MoRu3 [P63/mmc], dilute Au solute by DFT (r2SCAN) -> heat of solution of Au 0.32 eV, heat of solution of Au at saturation 0.32 eV, change of volume by one atom of Au 2.9 Å³
Hf3BN2 [Immm], dilute Au solute by DFT (r2SCAN) -> heat of solution of Au 2.91 eV, heat of solution of Au at saturation 3.98 eV, change of volume by one atom of Au 14.2 Å³
tetragonal MoSi [P4/nmm, no. 129], isolated Au solute atom by DFT (r2SCAN) -> heat of solution of Au 1.80 eV, heat of solution of Au at saturation 1.80 eV, change of volume by one atom of Au 3.0 Å³
cubic Fe2CoSn [F-43m, no. 216], isolated Au solute atom by DFT (r2SCAN) -> heat of solution of Au 0.06 eV, heat of solution of Au at saturation 0.35 eV, change of volume by one atom of Au 10.0 Å³
B2 ruthenium monosilicide, isolated Au solute atom by DFT (PBEsol) -> heat of solution of Au 1.52 eV, heat of solution of Au at saturation 1.52 eV, change of volume by one atom of Au 6.3 Å³
TiNb2 [C2/m], dilute Au solute by DFT (r2SCAN) -> heat of solution of Au -1.24 eV, heat of solution of Au at saturation 0.31 eV, change of volume by one atom of Au -3.5 Å³
tetragonal Ti8CN4 [P-4m2, no. 115], isolated Au solute atom by DFT (r2SCAN) -> heat of solution of Au 2.15 eV, heat of solution of Au at saturation 3.09 eV, change of volume by one atom of Au 4.6 Å³
C40 TaSi2 [P6422], dilute Au solute by DFT (r2SCAN) -> heat of solution of Au 1.33 eV, heat of solution of Au at saturation 1.33 eV, change of volume by one atom of Au 7.5 Å³, binding energy of Au with a vacancy 0.06 eV
Co3Ga [P63/mmc], dilute Au solute by DFT (r2SCAN) -> heat of solution of Au 0.29 eV, heat of solution of Au at saturation 0.35 eV, change of volume by one atom of Au 5.3 Å³
hexagonal Ti2InN [P63/mmc, no. 194], isolated Au solute atom by DFT (r2SCAN) -> heat of solution of Au -0.99 eV, heat of solution of Au at saturation -0.33 eV, change of volume by one atom of Au -1.9 Å³
rhombohedral ordered Hf0.5Ti0.5N [R-3m, no. 166], isolated Au solute atom by DFT (r2SCAN) -> heat of solution of Au 4.41 eV, heat of solution of Au at saturation 4.43 eV, change of volume by one atom of Au 3.2 Å³
tetragonal Nb3B2 [P4/mbm, no. 127], isolated Au solute atom by DFT (r2SCAN) -> heat of solution of Au 1.33 eV, heat of solution of Au at saturation 1.57 eV, change of volume by one atom of Au -0.3 Å³
FeIr2 [Immm], dilute Au solute by DFT (r2SCAN) -> heat of solution of Au 0.83 eV, heat of solution of Au at saturation 0.83 eV, change of volume by one atom of Au 3.6 Å³